First-principles data

| crystal | symmetry | system | theory | result |
|---|---|---|---|---|
| CeNO4 | Cmcm | +3% uniaxial strain along [100], other dimensions held | PBE | highest spin magnetic moment among all atomic sites 0.581 Bohr magnetons; strain energy 2.390 meV atom⁻¹; uniaxial stress (tension positive) 1.831 GPa |
| C5 Ge3 Si8 | Cm | - | PET-OMat-S (machine-learned potential) | Debye temperature ΘD from the average sound velocity 653.3 K |